Calculated properties

When the band of the twist of CH2 bonded to C and O (mixed with the rock of CH3 bonded to C; 3 modes per cell) at the reacting site after the step O-H* + Hf(OEt)4 → O-Hf(OEt)3* + EtOH on low-cristobalite SiO2(101) (single-silanol coverage: 4.9 nm⁻²) (lateral cell size 1.6 nm²) is calculated with r²SCAN+rVV10 (remark: not checked against measurements; the product may have lower forms), the infrared intensity (per cell, field normal to the surface) is 0.4 km/mol.